Computed values

* tetragonal Zr₂₁S₈ (space group I4/m, no. 87): DFT (r2SCAN) K0 126 GPa
* trigonal Zn₈Mg₃Sc (space group P3m1, no. 156): DFT (r2SCAN) K0 80 GPa